According to r2SCAN+rVV10, HF-loaded (1.9 per nm²) GaN(0001) with 75 % F coverage relative to top-layer Ga (simulation cell with a 1.05 nm² cross-section parallel to the surface) (remark: a rebuilt layer, which a real surface needn't reach; from a provisional projection; the polar slab has an unscreened field) has a ⟨ICOHP⟩ before modification (intact back bonds to F and N, surface Ga receiving 1 added F) of -5.22 eV and a modified-surface average ICOHP of uncleaved back bonds to fluorine and nitrogen, for surface gallium bound to 1 of the introduced fluorine atoms of -5.08 eV.